Computed values

- Ti6InGaSe (space group F-43m): r2SCAN+SOC ΔE_mix vs. Fm-3m Ti6Ga2Se and Fm-3m Ti6In2Se 5.817 meV atom⁻¹